First-principles data

1. amorphous-phase HfF4, reaction HfBr2* + F* + SiBr4(g) → HfBr3* + SiFBr3(g) at a top Hf atom (originally bonded to 6 F), surface unit cell of 1.39 nm²: HSE06-D3(BJ)//r2SCAN+rVV10 (remark: not checked against measurements; a state may be metastable; one site of one small amorphous model) ΔE of ligand uptake -0.11 eV
2. ZnF2(110), reaction Zn* + F* + CH4(g) → Zn(CH3)* + HF(g) at a top Zn atom (originally bonded to 5 F), 1.65 nm² cell: r2SCAN+rVV10 (remark: not checked against measurements) ΔE of ligand uptake 2.20 eV
3. MgCl2(10-14), reaction Mg* + pyridine(g) → Mg(py)* (py = pyridine) at a top Mg atom (originally bonded to 5 Cl), 1.56 nm² cell: HSE06-D3(BJ)//r2SCAN+rVV10 (remark: not checked against measurements) ΔE of ligand uptake -1.27 eV
4. β-ZrF4 (-111) facet, reaction Zr* + F* + Al(CH3)3(g) → Zr(CH3)* + AlF(CH3)2(g) at a top Zr atom (originally bonded to 6 F), surface unit cell of 1.80 nm²: ωB97M-V//r2SCAN+rVV10 (remark: not checked against measurements) ΔE of ligand uptake 0.33 eV
5. clean m-ZrO2(-111), reaction Zr* + Hacac(g) → Zr(acac)* + H* (on O) at a top Zr atom (originally bonded to 6 O), surface unit cell of 1.33 nm²: HSE06-D3(BJ)//r2SCAN+rVV10 (remark: not checked against measurements) ΔE of ligand uptake -2.64 eV
6. amorphous-phase HfOF2, reaction HfCl3* + F* + SiCl4(g) → HfCl4* + SiFCl3(g) at a top Hf atom (originally bonded to 6 F), surface unit cell of 1.39 nm²: ωB97M-V//r2SCAN+rVV10 (remark: not checked against measurements; a state may be metastable; one site of one small amorphous model) ΔE of ligand uptake 0.09 eV
7. m-HfO2(-111) fluorinated to 18.3 F per nm², reaction Hf* + NH3(g) → Hf(NH3)* at a top Hf atom (originally bonded to already come out onto the surface, 6.3 Å from its site, and has 6 F), restructured surface, 1.31 nm² supercell: HSE06-D3(BJ)//r2SCAN+rVV10 (remark: not checked against measurements; the surface has many rebuilt forms, and lower ones may exist; the surface is metastable, as it has a lower form) ΔE of ligand uptake -1.42 eV
8. fluorinated α-Al2O3(0001), with 15.3 F per nm², reaction Al* + F* + SiI4(g) → AlI* + SiFI3(g) at a top Al atom (originally bonded to 3 O and 3 F), 1.37 nm² cell: HSE06-D3(BJ)//r2SCAN+rVV10 (remark: not checked against measurements) ΔE of ligand uptake 1.17 eV
9. InF3 (01-12), reaction In(OCH3)* + F* + Si(CH3)3(OCH3)(g) → In(OCH3)2* + SiF(CH3)3(g) at a top In atom (originally bonded to 6 F), surface unit cell of 1.17 nm²: HSE06-D3(BJ)//r2SCAN+rVV10 (remark: not checked against measurements) ΔE of ligand uptake -0.30 eV
10. CuCl (110), reaction Cu(CNCH3)* + CNCH3(g) → Cu(CNCH3)2* at a top Cu atom (originally bonded to 3 Cl), surface unit cell of 1.60 nm²: r2SCAN+rVV10 (remark: not checked against measurements; the whole slab distorted, so it may not be the real surface) ΔE of ligand uptake -1.34 eV
11. HfF4 (100), reaction HfH* + F* + SiH4(g) → HfH2* + SiH3F(g) at a top Hf atom (originally bonded to 6 F), surface unit cell of 1.52 nm²: r2SCAN+rVV10 (remark: not checked against measurements) ΔE of ligand uptake 1.03 eV
12. fivefold-coordinated site on ScF3(100), reaction ScI2* + F* + SiI4(g) → ScI3* + SiFI3(g) at a top Sc atom (originally bonded to 5 F), surface unit cell of 1.62 nm²: RPBE//r2SCAN+rVV10 (remark: not checked against measurements; a state may be metastable) ΔE of ligand uptake 0.97 eV
13. six-coordinated surface site of GaF3(01-12), reaction GaCl* + F* + SiCl4(g) → GaCl2* + SiFCl3(g) at a top Ga atom (originally bonded to 6 F), surface unit cell of 2.01 nm²: HSE06-D3(BJ)//r2SCAN+rVV10 (remark: not checked against measurements; a state may be metastable) ΔE of ligand uptake -0.30 eV
14. bare rutile TiO2(110), reaction Ti(tfac)* + Htfac(g) → Ti(tfac)2* + H* (on O) (tfac = trifluoroacetylacetonate) at a top Ti atom (originally bonded to 5 O), 1.15 nm² cell: HSE06-D3(BJ)//r2SCAN+rVV10 (remark: not checked against measurements; a state may be metastable; sensitive to the slab's thickness) ΔE of ligand uptake -0.38 eV
15. fluorine-passivated β-Ga2O3(010) with 11.6 fluorine atoms per nm², reaction Ga(OCH3)* + F* + Si(CH3)3(OCH3)(g) → Ga(OCH3)2* + SiF(CH3)3(g) at a top Ga atom (originally bonded to 3 F and 2 O), surface unit cell of 1.37 nm²: RPBE//r2SCAN+rVV10 (remark: not checked against measurements; the surface is metastable, as it has a lower form) ΔE of ligand uptake -0.36 eV
16. F-terminated wurtzite ZnO(10-10) with 11.9 F/nm², reaction Zn* + F* + C2H6(g) → Zn(C2H5)* + HF(g) at a top Zn atom (originally bonded to 4 F and 1 O), surface unit cell of 1.34 nm²: ωB97M-V//r2SCAN+rVV10 (remark: not checked against measurements; the surface is metastable, as it has a lower form) ΔE of ligand uptake 1.62 eV